Q: What does DFT-r2SCAN give for Bi₃NaO₄Br₂ (Cmcm)?
A: The formation enthalpy is -1.43 eV per atom.

Task: estimate the DFT-PBEsol result for ordered Hg₀.₂₅Cd₀.₇₅Se (P-4m2).
Answer: formation enthalpy -0.48 eV per atom

Task: estimate the DFT-r2SCAN result for Zn₂Si₂Sb₃P (C2).
Answer: formation enthalpy -0.09 eV per atom

Q: What does r2SCAN+rVV10 give for Mg4O3(OH)2 (P-3m1)?
A: The formation enthalpy is -2.50 eV per atom.

Task: estimate the HSEsol result for Be₈FeGe₃Si₄P₁₆ (I-4).
Answer: formation enthalpy -0.34 eV per atom

Q: What does DFT-r2SCAN give for AlZnAg₂ (Pmm2)?
A: The formation enthalpy is -0.02 eV per atom.

Task: estimate the DFT-r2SCAN result for Ru₈MnSr₇F₄₈ (P1).
Answer: formation enthalpy -2.79 eV per atom

Q: What does r2SCAN+rVV10 give for NbAgCs₂S₄ (Fddd)?
A: The formation enthalpy is -1.24 eV per atom.

Q: What does r2SCAN+rVV10 give for PtC₄O₂N₂H₁₀Cl₂ (P-1)?
A: The formation enthalpy is -0.30 eV per atom.

Q: What does DFT-PBEsol give for Li₁₂K₃RbSi₄O₁₆ (I4/m)?
A: The formation enthalpy is -2.35 eV per atom.

Task: estimate the DFT-r2SCAN result for Sc₆Te₅S (C2/m).
Answer: formation enthalpy -1.46 eV per atom

Task: estimate the r2SCAN+rVV10 result for Bi₄RbSe₇ (C2/m).
Answer: formation enthalpy -0.57 eV per atom

Q: What does DFT-r2SCAN give for Y16NiSi31 (Fmm2) (no spin)?
A: The formation enthalpy is -0.60 eV per atom.

Task: estimate the DFT-PBEsol result for IrNi₅ (C2/m).
Answer: formation enthalpy 0.02 eV per atom

Task: estimate the r2SCAN+rVV10 result for ullmannite-type IrBiSe.
Answer: formation enthalpy -0.33 eV per atom

Task: estimate the DFT-HSE06 result for Mg8Al8PO8N7 (P1).
Answer: formation enthalpy -1.98 eV per atom

Task: estimate the DFT-PBEsol result for AuTi₃N (Pm-3m).
Answer: formation enthalpy -1.13 eV per atom

Task: estimate the DFT-r2SCAN result for LaHSiO3 (P-62c).
Answer: formation enthalpy -2.79 eV per atom

Task: estimate the DFT-r2SCAN result for AuIr7N16 (P1).
Answer: formation enthalpy 0.44 eV per atom

Q: What does DFT-r2SCAN give for ZrFe₃O₈ (Immm)?
A: The formation enthalpy is -1.90 eV per atom.

Task: estimate the DFT-HSE06 result for SnHf₃O₈ (P-1).
Answer: formation enthalpy -3.11 eV per atom

Q: What does revTPSS give for Pt₄Pd₅Mg₂ (P-1)?
A: The formation enthalpy is -0.36 eV per atom.

Task: estimate the DFT-HSE06 result for Y₂SiTe (R-3m).
Answer: formation enthalpy -1.28 eV per atom

Q: What does r2SCAN+rVV10 give for LaSnBi (Cmcm)?
A: The formation enthalpy is -0.80 eV per atom.

Q: What does vdW-DF-cx give for Hf8PTe7Se32 (C2/m)?
A: The formation enthalpy is -0.64 eV per atom.

Task: estimate the r2SCAN+rVV10 result for Bi23TcTe24Se24 (Cm).
Answer: formation enthalpy -0.26 eV per atom

Q: What does r2SCAN+rVV10 give for sinhalite (AlMgBO₄)?
A: The formation enthalpy is -3.08 eV per atom.

Q: What does DFT-HSE06 give for Ta₂Zn₄O₉ (P-3c1)?
A: The formation enthalpy is -2.17 eV per atom.

Q: What does DFT-r2SCAN give for KTi6O12 (I4/m)?
A: The formation enthalpy is -3.24 eV per atom.

Q: What does r2SCAN+rVV10 give for CsHg2Pb4 (Cmmm)?
A: The formation enthalpy is -0.13 eV per atom.

Task: estimate the r2SCAN+rVV10 result for TiSc₃N₄ (Cmmm).
Answer: formation enthalpy -2.21 eV per atom

Task: estimate the r2SCAN+rVV10 result for Bi3GaS6 (Cmc21).
Answer: formation enthalpy -0.51 eV per atom